DFT results

crystal & case & functional & remark & result \\
\hline
unsupported 8-cation-layer HfO₂ (100) slab cleaved from the tetragonal P42/nmc phase & indexed on a 3.6 × 3.6 × 5.2 Å cell, in-plane lattice relaxed, with areas as cut, bare & r²SCAN+rVV10 & not checked against measurements; the film left that phase as it relaxed, and what it became depends on the search; the k-mesh can miss a band edge & ionisation energy (mean of both faces) 6.86 eV; E_ea averaged over the two sides 2.17 eV; theoretical E_g (counting any surface states) 4.7 eV \\
a free-standing (010) film of 4 cation layers cut from polar orthorhombic (Pca21) ZrO2 & polar axis c, bare & HSE06 on r²SCAN+rVV10 geometries & this method missed its lab check; the k-mesh can miss a band edge & average bulk-referenced IP of the two surfaces 8.39 eV \\